DFT results

formula & symmetry & method & remark & heat of formation [eV per atom] \\
\hline
Hf₂VN₃ & P3̄m1, trigonal & DFT (PBEsol) & - & -1.7 \\
K2NiO2 & I4/mmm & DFT (PBE) & doubtful: it includes the strain energy of another functional's geometry & -1.2 \\
KSc₂AgO₄ & C2/m, monoclinic & DFT (PBEsol) & - & -2.5 \\
α-mercurous molybdate & C2/c, monoclinic & AM05 & doubtful: it includes the strain energy of another functional's geometry & -1.2 \\
Mn2SeTe & P4/mmm & MACE-MPA-0 (machine-learned potential) & not the ground state & -0.2 \\
WHfSi₂O₈ & Pm, monoclinic & DFT (PBE) & - & -2.5 \\
EuCo₂P₂ & I4/mmm, tetragonal & PET-OMat-S (machine-learned potential) & doubtful: it relaxed to a cell whose proportions differ from the given one's by over 8% & -0.9 \\
BAl₂P₂As & Imm2, orthorhombic & DFT (PBEsol) & - & -0.2 \\
Ba2CoGaF9 & P21 & PBE+U & - & -3.4 \\
TiMoTe₄ & P2/m, monoclinic & DFT (PBE) & doubtful: it includes the strain energy of another functional's geometry & -0.4 \\
AlB₃N₂Sb₂ & Cm, monoclinic & DFT (r2SCAN) & - & 0.1 \\
BeY₂As₂Te & P6̄m2, hexagonal & PW91 & - & -0.9 \\
scandium(III) selenide (Sc₂Se₃) & R3̄m, rhombohedral & PBE+D3(BJ) & - & -1.7 \\
BaHgF2Cl2 & R-3m & DFT (PBEsol) & - & -1.9 \\
TiPtS₄ & C2/m, monoclinic & PET-OMAD-S (machine-learned potential) & doubtful: it includes the strain energy of another functional's geometry & -0.8 \\
PdFe & Pm-3m & DFT (PBE) & not the ground state & 0.1 \\
LuHgAlC2 & P-4m2 & PET-OMAD-S (machine-learned potential) & - & 0.6 \\
ordered LiCl₀.₅Br₀.₅ & P3m1, trigonal & optB88-vdW & - & -2.0 \\
ordered Ga₃.₅Al₀.₅NP₃ & R3m, rhombohedral & DFT (r2SCAN) & - & -0.4 \\
TaV₂MoCN₃ & P3m1, trigonal & DFT (r2SCAN) & doubtful: it includes the strain energy of another functional's geometry & -0.8 \\
Ta2SiN & P4/mmm & PET-OMat-S (machine-learned potential) & - & -0.1 \\
ZrMoGeSi₃ & Amm2, orthorhombic & DFT (PBEsol) & - & -0.4 \\
Eu2AlSi & C2/c & PBE+U & - & -0.3 \\
SnPb₃Te₄ & Pm3̄m, cubic & DFT (PBEsol) & - & -0.3 \\